DFT results

Task: estimate the DFT-HSE06 result for Sn on C's site next to a vacancy of C in C [Fd-3m] (charge 0, spin 1, about D3d symmetry, nucleus: C with 4 C at 1.51 to 1.55 Å, 1.51 Å from the atom with the most spin, mean of 6 alike).
Answer: smallest-magnitude principal component of the carbon-13 HFC tensor -4.00 MHz, A(¹³C) principal value (second largest in magnitude) -5.18 MHz, A(¹³C) principal value (largest in magnitude) -5.40 MHz and core-polarization contribution to the ¹³C isotropic hyperfine coupling constant 0.36 MHz

Task: estimate the DFT-HSE06 result for vanadium (V, which isn't a vacancy) on Si's site next to a vacancy of Si in 4H-SiC [P63mc] (4H polytype, charge -2, spin 1/2, on the hexagonal site of Si and the quasi-cubic site of Si, about C1 symmetry, nucleus: C with 4 Si at 1.88 to 1.91 Å, 2.93 Å from the atom with the most spin) (remark: the ground state is unsure).
Answer: smallest-magnitude principal component of the carbon-13 HFC tensor 7.75 MHz, A(¹³C) principal value (second largest in magnitude) 7.86 MHz, A(¹³C) principal value (largest in magnitude) 24.9 MHz and core-polarization contribution to the ¹³C isotropic hyperfine coupling constant -6.06 MHz